DFT results

formula; symmetry; case; method; remark; result; measured
Ag2SnSe2S; Cmc21; -; HSE06 with spin-orbit coupling where it matters, at 300 K; -; density of states effective mass of holes calculated with the HSE06 hybrid functional 2.16 m_0; -
AlB2-type ZrB2; P6/mmm; -; GGA-PBEsol; -; "shear modulus 243 GPa; Young's modulus 552 GPa"; shear modulus = 221 GPa, Young's modulus = 503 GPa (297 K)
Li4Co3Ti3Nb2O16; Cm; -; r²SCAN; -; total magnetic moment per atom 0.00 Bohr magnetons per atom; -
Bi8CuSi7O28; P1; -; r²SCANh; the magnetic order is undecided; total magnetic moment per atom 0.07 Bohr magnetons per atom; -
Sc3Mg3In2; P4/mmm; -; r²SCAN; -; calculated band gap Eg 0.00 eV; -
ZnRuO4; P2/c; -; r²SCAN; -; "mass per unit volume 6.01 g cm⁻³; energy above the convex hull of competing phases 45 meV per atom; cohesive energy 4.31 eV per atom"; -
NaLaMgWO6; C2/m; -; r²SCAN; -; total magnetic moment per atom 0.00 Bohr magnetons per atom; -
Sr5Fe5O14; C2/m; -; HSE; -; calculated band gap Eg 0.00 eV; -
Na3GaSe3; P21/c; -; r²SCAN; -; r2SCAN electronic dielectric constant 4.27; -
ScTiSb; P4/nmm; -; r²SCAN+rVV10; -; "crystal elongation from the Wulff construction 1; ECS flatness 1.206; area fraction of the dominant facet family in the Wulff shape 48 %; Wulff-averaged surface energy 1.35 J m-2; 5 nm particle formation energy -0.603 eV per atom; sphericity of the Wulff shape 0.92"; -
Sc3HgO; Pm-3m; -; r²SCAN+rVV10; -; volume per atom 16.8 Å³/atom; -
La3Mg7In4; C2/m; -; r²SCAN; -; E_form -0.40 eV per atom; -
alpha-BaZn2As2; Pnma; neutral Zn vacancy, Zn-rich; r²SCAN; -; defect formation energy 1.16 eV; -
Zr6O; P-31m; -; RPBE; -; RPBE adsorption energy of H -0.992 eV; -
NbNi; Pmma; -; r²SCAN+rVV10; -; volume per atom 14.0 Å³/atom; -
2H delafossite silver cobalt oxide(10-10) slab; -; against: water; band alignment (HSE06, as a correction to r²SCAN+rVV10); -; "HER driving force of conduction-band electrons at pH 7 from HSE06 0.34 eV; VBM offset below the O₂/H₂O redox level at pH 7 (HSE06) 1.20 eV; limiting driving force for water splitting at pH 7 (HSE06) 0.34 eV"; -
ordered Ba0.5Ca0.5MgPF(102) slab; P4/nmm; -; r²SCAN; -; surface energy γ 0.75 J m-2; -
Hg3SeS2(101) slab; C2; -; r²SCAN; -; surface energy γ 0.22 J m-2; -
La2InSi2; Pbam; -; r²SCAN+rVV10; -; total magnetic moment per atom 0.00 Bohr magnetons per atom; -
Hg2GeO4; Pnma; -; r²SCAN; -; E_form -0.91 eV per atom; -
ordered CdTe0.2S0.8; I-4; -; r²SCAN; -; total magnetic moment per atom 0.00 Bohr magnetons per atom; -
SrNi2Ge(11-24) slab; P63/mmc; no spin; GGA-PBEsol; -; surface energy γ 1.21 J m-2; -
HfBeB; P63/mmc; -; r²SCAN; -; E_form -0.65 eV per atom; -
brownmillerite Sr2In2O5; Ima2; (010) surface; HSE06, as a correction to r²SCAN+rVV10; about 1.2 eV less on a face of like energy; "HSE06 ionization potential 6.22 eV; electron affinity (EA) from the HSE06 hybrid functional 3.90 eV"; -
In2Cr3O8; C2/m; -; r²SCAN+rVV10; the magnetic order is undecided; total magnetic moment per atom 0.00 Bohr magnetons per atom; -
Ba2MgAsP; Cmc21; -; HSE; -; calculated Eg^dir 1.56 eV; -
La3Pd4Al7(100) slab; C2/m; -; r²SCAN+rVV10; -; surface energy γ 1.33 J m-2; -
SrScNi; Cmcm; -; r²SCAN; -; calculated band gap Eg 0.00 eV; -
zircon (ZrSiO4); -; -; the Bethe-Salpeter equation (on r²SCAN's bands); -; "Eb^BSE (lowest singlet exciton) 1.082 eV; energy of the first non-dark singlet exciton relative to the lowest singlet 0.000 meV; singlet–triplet exchange splitting of the lowest exciton 105.5 meV"; -
AuAsTe(101) slab; C2/m; -; r²SCAN+rVV10; -; surface energy γ 0.38 J m-2; -
LuPd2Cu; Pnma; -; r²SCAN; -; "shear modulus 32 GPa; Young's modulus 90 GPa"; -
HgBeTe2; I-42d; -; the study of doping limits (r²SCAN, against HSE06's band edges); -; "n-type Fermi-level pinning position below the conduction band edge 0.65 eV; p-type Fermi level limit above Ev -0.48 eV; min(n-type doping limit below CBM, p-type doping limit above VBM) -0.48 eV"; -